First-principles data

Within HSE06+SOC, Se for Si in plane 1 (site 1, with 2 Ge and 2 Si as neighbours) at a contact of amorphous Ti0.50(Si,Ge)0.50 on Si0.5Ge0.5, sample 11 is found to have a segregation energy ΔE_seg vs. bulk of -1.41 eV and an electron barrier height shift of -0.299 eV.
Within LDA (CP2K, unrelaxed, minimal basis), a Σ13(134) molybdenum grain boundary is found to have a specific resistance γ_R of 0.5106 fΩ m².
Within PET-MAD (a learned potential), O-to-O hopping of Ga around Si⁴⁺ in model A of the Si(001)–SiO2 interface (site 20, Si–O–Si = 144° and 132°) is found to have a hop reaction energy (E_FS − E_IS) of -0.614 eV and a diffusion barrier of 0.112 eV.
Within r²SCAN (CP2K, relaxed), sulfur diffusion via the Si⁰–Si²⁺–O pathway at the -1.5% strained SiO2/Si(001) interface (model B, entry 55, d(Si–Si) = 2.36 Å, ∠Si–O–Si = 153°) is found to have a hop reaction energy (E_FS − E_IS) of 2.28 eV and a diffusion barrier of 3.07 eV.
Within PET-MAD (a learned potential), the O/Ta(1 ML)/W/Ta(110) system is found to have an oxygen adsorption energy (θ = 1/4 ML) of -6.07 eV, an adsorption energy E_ads of the O added between 1/4 and 1/2 ML of -5.77 eV, a differential O adsorption energy from 1/2 to 1 ML of -5.03 eV and a perpendicular O vibrational frequency at 1/4 ML of 517 cm⁻¹.
Within PET-MAD (a learned potential), Si hopping along C(for Si²⁺)-O-Hf(for Si⁴⁺) at a Si(110)/SiO2 interface, model D (across 18: Si-O-Si 140°) is found to have a formation energy (reference: atom in c-Si) of 1.65 eV and a hop reaction energy (E_FS − E_IS) of 0.432 eV.
a Σ3(112) boundary in molybdenum with O occupying interstitial void 1 and S substituting for Mo at the compressed site was studied in r²SCAN (CP2K, on a learned potential's structure, mesh ang: 28, transmission mesh ang: 130), where its specific resistance γ_R equals 1.637 fΩ m².
Within PET-MAD (a learned potential, unrelaxed), interstitial Ga in the amorphous film of an a-Ti0.50Si0.50/Si contact (site 3, 1 Ti and 6 Si neighbors, sample 22) is found to have a segregation energy ΔE_seg vs. bulk of 1.97 eV.
Within OrbMol (a learned potential, on PBE0 structures), the insertion of Ge(OH)2 into H3Si-OH is found to have an E_bind of the complex of 32.10 kJ/mol, an insertion barrier relative to separated reactants of 109.21 kJ/mol and an energy of reaction of -2.89 kJ/mol.
Within kinetic Monte Carlo on the mean of r²SCAN and BEEF-vdW, the O adlayer formed by exposing a monolayer of Pt on Ir(111) to 30 langmuir of O2 at 400 K is found to have an atomic oxygen coverage Θ of 0.00 ML.
Within PET-MAD (a learned potential), a Σ3(112) GB in Ir with S segregated to the large-volume substitutional site in a 2-fold supercell is found to have a GB segregation energy E_seg per defect of -0.839 eV, a boundary energy γ of 0.472 J m-2 and an excess volume V_ex of 0.653 Å.
a Σ3(111) tungsten grain boundary with phosphorus segregated to interstitial site 1 was studied in PET-MAD (a learned potential), where its GB segregation energy E_seg per defect equals -2.40 eV and its excess volume V_ex equals 0.788 Å.
Within PET-MAD (a learned potential), B hopping along Si³⁺-O-Si⁴⁺ in amorphous SiO2 with an oxygen vacancy (across 2: Si-O-Si 117°) at +0.2% strain is found to have a hop reaction energy (E_FS − E_IS) of 0.440 eV and a diffusion barrier of 0.97 eV.
Within PET-MAD (a learned potential), a 2-fold supercell of the Σ11(113) iridium grain boundary with hydrogen in interstices 1 and 2, oxygen replacing the host atom at the spacious site and silicon replacing that at the tight site is found to have a GB segregation energy E_seg per defect of -0.455 eV, a boundary energy γ of -0.736 J m-2 and an excess volume V_ex of 1.55 Å.
Within a tunnelling model on r²SCAN (VASP, relaxed), the Ga-doped a-Ti0.50(Si,Ge)0.50/Si0.5Ge0.5 contact (wide sample 10, dopant on Si site 1 in plane 1, coordination: 3 Ge + 1 Si) is found to have a log base 10 of the area-specific contact resistance in Ω cm² of -9.21.
a Σ5(310) CSL boundary in W decorated with H at interstice no. 1 was studied in LDA (CP2K, on a learned potential's structure), where its specific resistance γ_R equals 1.145 fΩ m².